Calculated properties

| formula | case | theory | remark | energy change on ligand uptake [eV] |
|---|---|---|---|---|
| bare monoclinic ZrO2(-111) | reaction Zr(Me2amd)2* + H(Me2amd)(g) → Zr(Me2amd)3* + H* (on O) (Me2amd = N,N'-dimethylacetamidinate) at a top Zr atom (originally bonded to 6 O), 1.33 nm² cell | RPBE//r2SCAN+rVV10 | not checked against measurements; a state may be metastable; crowded by its periodic images; the last uptake includes an O atom's return to its site | 0.43 |
| bare bixbyite Y2O3(111) | reaction Y(acac)* + Hacac(g) → Y(acac)2* + H* (on O) at a top Y atom (originally bonded to 5 O), 1.94 nm² cell | HSE06-D3(BJ)//r2SCAN+rVV10 | not checked against measurements; a state may be metastable | -2.05 |
| (001) SnF4 surface | reaction Sn* + pyridine(g) → Sn(py)* (py = pyridine) at a top Sn atom (originally bonded to 6 F), surface area of 1.65 nm² per cell | r2SCAN+rVV10 | not checked against measurements | -1.90 |
| five-coordinate site of ScF3(100) | reaction Sc(NH3)* + NH3(g) → Sc(NH3)2* at a top Sc atom (originally bonded to 5 F), surface area of 1.62 nm² per cell | HSE06-D3(BJ)//r2SCAN+rVV10 | not checked against measurements; a state may be metastable | -0.48 |
| fluorinated β-Ga2O3(010), with 11.6 F per nm² | reaction GaI2* + F* + HI(g) → GaI3* + HF(g) at a top Ga atom (originally bonded to 3 F and 2 O), 1.37 nm² cell | r2SCAN+rVV10 | not checked against measurements; a state may be metastable; the surface is metastable, as it has a lower form | -0.05 |
| (01-12) InF3 surface | reaction In(CH3)2* + F* + CH4(g) → In(CH3)3* + HF(g) at a top In atom (originally bonded to 6 F), surface area of 1.17 nm² per cell | r2SCAN+rVV10 | not checked against measurements; a state may be metastable | 2.34 |
| α-cristobalite SiO2(101) with 4.9 × 10¹⁴ F atoms per cm² | reaction Si* + F* + Hhfac(g) → Si(hfac)* + HF(g) at a top Si atom (originally bonded to 3 O and 1 F), surface area of 1.63 nm² per cell | HSE06-D3(BJ)//r2SCAN+rVV10 | not checked against measurements | 0.62 |
| clean bixbyite In2O3(111) | reaction InCl3(CH3CN)* + CH3CN(g) → InCl3(CH3CN)2* at a top In atom (originally bonded to 5 O), surface area of 1.78 nm² per cell | r2SCAN+rVV10 | not checked against measurements; a state may be metastable | -0.99 |